According to r²SCAN, Zn$_{2}$GeSiAs$_{4}$(230) surface [Pc, no. 7] (remark: may be polar) has a specific surface energy of 0.7 J/m².